DFT results

r2SCAN ΔSCF predicts that an Al-site vacancy in wurtzite AlN (charge -3, atom: Al with 4 N at 1.78 to 1.92 Å, 3.1 Å from the defect) (remark: such values missed their lab check, which had only other elements) has a ΔBE(Al 2p) vs. defect-free bulk of -1.76 eV, an initial-state contribution to the Al 2p core-level shift relative to the perfect crystal of -1.76 eV and a screening contribution to the Al 2p binding-energy shift with respect to the pristine crystal of 0.00 eV.